Simulation summary

NbO2I in Pnma / r2SCAN+rVV10 / mean phonon frequency ⟨ω⟩ for Nb atoms 245 cm^-1 / mean phonon frequency ⟨ω⟩ for O atoms 442 cm^-1 / mean phonon frequency ⟨ω⟩ for I atoms 92 cm^-1
MgO6RhSr2 in #87 / r2SCAN meta-GGA / phonon band center 322 cm^-1 / first-moment Debye temperature 617 K / maximum phonon gap 38 cm^-1 / zero-point vibrational energy 59.8 meV/atom / constant-volume specific heat capacity at 298 K 0.499 kJ/(kg K)
Ta5Ni4P4 in I4/m / r2SCAN meta-GGA / mean phonon frequency ⟨ω⟩ for Ta atoms 141 cm^-1 / mean phonon frequency ⟨ω⟩ for Ni atoms 205 cm^-1 / mean phonon frequency ⟨ω⟩ for P atoms 366 cm^-1
OZr3 in #182 / r2SCAN meta-GGA / mean phonon frequency ⟨ω⟩ for Zr atoms 165 cm^-1 / mean phonon frequency ⟨ω⟩ for O atoms 403 cm^-1
Sr6N2Te3 in I4/mmm / r2SCAN+rVV10 / mean phonon frequency ⟨ω⟩ for Sr atoms 114 cm^-1 / mean phonon frequency ⟨ω⟩ for N atoms 364 cm^-1 / mean phonon frequency ⟨ω⟩ for Te atoms 85 cm^-1
F6GaPd in #2 / r2SCAN meta-GGA / mean phonon frequency ⟨ω⟩ for Pd atoms 227 cm^-1 / mean phonon frequency ⟨ω⟩ for Ga atoms 246 cm^-1 / mean phonon frequency ⟨ω⟩ for F atoms 317 cm^-1
Ag2ZnSnTe2S2 in Fmm2 / r2SCAN+rVV10 / phonon band center 139 cm^-1 / first-moment Debye temperature 266 K / maximum phonon gap 37 cm^-1 / zero-point vibrational energy 25.8 meV/atom / constant-volume specific heat capacity at 298 K 0.264 kJ/(kg K)
GaO in #44 / r2SCAN meta-GGA / mean phonon frequency ⟨ω⟩ for Ga atoms 224 cm^-1 / mean phonon frequency ⟨ω⟩ for O atoms 458 cm^-1
CaSc2MoO6 in P1 / r2SCAN+U / mean phonon frequency ⟨ω⟩ for Ca atoms 235 cm^-1 / mean phonon frequency ⟨ω⟩ for Sc atoms 281 cm^-1 / mean phonon frequency ⟨ω⟩ for Mo atoms 232 cm^-1 / mean phonon frequency ⟨ω⟩ for O atoms 420 cm^-1
C12H8FeMoN2O4 in #11 / r2SCAN+rVV10 / mean phonon frequency ⟨ω⟩ for N atoms 739 cm^-1 / mean phonon frequency ⟨ω⟩ for H atoms 1653 cm^-1 / mean phonon frequency ⟨ω⟩ for Fe atoms 223 cm^-1 / mean phonon frequency ⟨ω⟩ for Mo atoms 293 cm^-1 / mean phonon frequency ⟨ω⟩ for C atoms 873 cm^-1 / mean phonon frequency ⟨ω⟩ for O atoms 400 cm^-1
AlMo4S8 in F-43m / r2SCAN meta-GGA / mean phonon frequency ⟨ω⟩ for Al atoms 327 cm^-1 / mean phonon frequency ⟨ω⟩ for Mo atoms 224 cm^-1 / mean phonon frequency ⟨ω⟩ for S atoms 302 cm^-1
YBiTe3 in R3m / r2SCAN+rVV10 / mean phonon frequency ⟨ω⟩ for Y atoms 132 cm^-1 / mean phonon frequency ⟨ω⟩ for Bi atoms 72 cm^-1 / mean phonon frequency ⟨ω⟩ for Te atoms 95 cm^-1
IrMgO6Y2 in #14 / r2SCAN meta-GGA / mean phonon frequency ⟨ω⟩ for Y atoms 174 cm^-1 / mean phonon frequency ⟨ω⟩ for Mg atoms 354 cm^-1 / mean phonon frequency ⟨ω⟩ for Ir atoms 193 cm^-1 / mean phonon frequency ⟨ω⟩ for O atoms 433 cm^-1
In2CrTeO8 in Cmmm / r2SCAN meta-GGA / mean phonon frequency ⟨ω⟩ for In atoms 178 cm^-1 / mean phonon frequency ⟨ω⟩ for Cr atoms 311 cm^-1 / mean phonon frequency ⟨ω⟩ for Te atoms 252 cm^-1 / mean phonon frequency ⟨ω⟩ for O atoms 456 cm^-1
Mg2RhIrO8 in Cmmm / r2SCAN meta-GGA / phonon band center 403 cm^-1 / first-moment Debye temperature 772 K / maximum phonon gap 9 cm^-1 / zero-point vibrational energy 74.9 meV/atom / constant-volume specific heat capacity at 298 K 0.459 kJ/(kg K)
Bi2HgRb4 in #166 / r2SCAN+rVV10 / mean phonon frequency ⟨ω⟩ for Rb atoms 59 cm^-1 / mean phonon frequency ⟨ω⟩ for Hg atoms 63 cm^-1 / mean phonon frequency ⟨ω⟩ for Bi atoms 59 cm^-1